Co3AlFe2 (P-3m1) | PET-OMat-S (machine-learned potential) | bulk modulus B: 187 GPa
ordered MgSn0.5Si0.5N2 (I-4), neutral Sn vacancy defect (VSn), 32-atom cell, from the pure elements | r2SCAN (remark: doubtful: it includes the strain energy of another functional's geometry) | ΔEf: 6.95 eV
ordered HfS1.75Se0.25 (P3m1), substitutional As impurity at the S site (AsS) (site 2 of 3), 1 in 21 | PBE+D3(BJ) (remark: doubtful) | total magnetization of the cell: 0.251 μB | largest single-site spin moment (m_max): 0.040 μB
Ni (Fm-3m), Cd substituting for Ni, 1 in 27 | r2SCAN (remark: doubtful: it includes the strain energy of another functional's geometry) | energy of substitution: 1.16 eV